First-principles data

Formula  Symmetry  Method  Onset of direct absorption at 1 per μm [eV]  Computed onset above band gap [eV]  Onset of direct absorption at 10 per μm [eV]  Direct absorption at 589 nm [per μm]  Efficiency of an ideal solar cell 0.5 μm thick by direct absorption [%]
BaCrTeO6  C2  r²SCAN shifted to the HSE06 gap  2.91  0.02  4.36  0.00  3.9
Sn(NH3)2F4  P21/c  r²SCAN+rVV10 shifted to the HSE06 gap  7.35  0.23  8.02  0.00  0.0
rhombohedral Ba3Pb2Cl10  R-3m  r²SCAN shifted to the HSE06 gap + SOC  4.34  0.37  4.51  0.00  0.0
C7H8AgN5O3  P-1  r²SCAN+rVV10 shifted to the HSE06 gap  4.09  0.78  4.70  0.00  0.8